Q: What does PBE give for Pt6InBi (P4/mmm, #123) (-0.75% [001] uniaxial strain)?
A: The electronic density of states near the Fermi level (within about 0.2 eV) is 0.445 states/eV per atom, the total energy per atom referenced to zero strain is 0.363 meV per atom and the uniaxial stress (tension positive) is -0.702 GPa.

Task: estimate the revPBE result for VMoN2 (P-3m1, #164).
Answer: minimum optical phonon frequency ω_min at the Γ point (imaginary modes negative) 218.4 cm^-1